Computed values

Q: What does ωB97X-D3(BJ) give for the gas-phase reaction MoH2Cp2 + Si(NH2)(OSiH3)3 → MoH(NHSi(OSiH3)3)Cp2 + H2 (second reactant: a molecular model of an amino group on oxide; surface modeled: silicon oxynitride)?
A: The Δ‡S at 298 K and 1 bar (singlet PES, referenced to separated reactants) is -218.7 J/(mol K) and the ΔZPE‡ (singlet, relative to separated reactants) is -4.4 kJ mol⁻¹.

Task: estimate the ωB97X-D3(BJ) result for the homogeneous gas-phase protolytic reaction between Ga(CH₃)₂(NH₂) and NH₃ producing Ga(CH₃)(NH₂)₂ and CH₄.
Answer: Δ‡S at 298 K and 1 bar (singlet PES, referenced to separated reactants) -143.2 J/(mol K) and ΔZPE‡ (singlet, relative to separated reactants) -5.0 kJ mol⁻¹

Task: estimate the ωB97X-D3(BJ) (ωB97X-V for some structures) result for the gas-phase ligand exchange WBr5 + SiH3N(CH3)2 → W(N(CH3)2)Br4 + SiH3Br.
Answer: doublet TS entropy relative to isolated reactants (T = 298 K, p = 1 bar) -216.5 J/(mol K) and zero-point energy correction to the activation enthalpy from separated reactants (doublet pathway) 8.0 kJ mol⁻¹

Task: estimate the ωB97X-D3(BJ) result for the homogeneous gas-phase protolytic reaction between SiHF(CH₃)₂ and HF producing SiHF₂CH₃ and CH₄.
Answer: Δ‡S at 298 K and 1 bar (singlet PES, referenced to separated reactants) -146.3 J/(mol K) and ΔZPE‡ (singlet, relative to separated reactants) 1.4 kJ mol⁻¹

Q: What does ωB97X-D3(BJ) give for the gas-phase oxidative addition of H₂O to Ru(CH₂CHCH₂)₂ to form RuH(CH₂CHCH₂)₂(OH)?
A: The Δ‡S at 298 K and 1 bar (singlet PES, referenced to separated reactants) is -154.5 J/(mol K) and the ΔZPE‡ (singlet, relative to separated reactants) is 3.8 kJ mol⁻¹.

Q: What does ωB97X-D3(BJ) (ωB97X-V for some structures) give for the ligand-exchange pathway from RuCl₄ + Si₂H₆ to RuHCl₃ + SiH₃SiH₂Cl in the gas phase (remark: a ground state's spin is unsure)?
A: The Δ‡S at 298 K and 1 bar (singlet PES, referenced to separated reactants) is -150.0 J/(mol K) and the ΔZPE‡ (singlet, relative to separated reactants) is 5.8 kJ mol⁻¹.

Task: estimate the PBE0-D3(BJ) result for the gas-phase reaction Sc(OMe)3 + H2O → Sc(OH)(OMe)2 + MeOH (remark: not checked against measurements; the saddle lies below the separated products; the reactants first form a complex; the barrier from the reactants' complex may be much higher).
Answer: entropic term ΔS‡ of the one-step barrier at 298 K and 1 bar, measured from separated reactants -148 J/(mol K)

Q: What does ωB97X-D3(BJ) give for the gas-phase silylation Co(acac)2 + Si2H6 → Co(SiH3)(acac) + SiH3OC(CH3)(CHC(CH3)(O)) (acac: acetylacetonate)?
A: The ΔS‡_quartet at 298 K and 1 bar versus separated reactants is -172.8 J/(mol K) and the zero-point energy correction to the enthalpy of activation relative to separated reactants, quartet pathway is 6.5 kJ mol⁻¹.